First-principles data

Within SCAN, SiC [P63/mmc] (remark: doubtful: it includes the strain energy of another functional's geometry) is found to have a total-energy difference E − E_P3m1 of 846.0 meV atom⁻¹. Within PBE, Zn2SSe [R3m, rhombohedral] is found to have a total-energy difference E − E_P3m1 of 0.38 meV atom⁻¹. 15R-ZnS was studied in Stillinger-Weber (force field), where its total-energy difference E − E_P3m1 equals 0.00 meV atom⁻¹.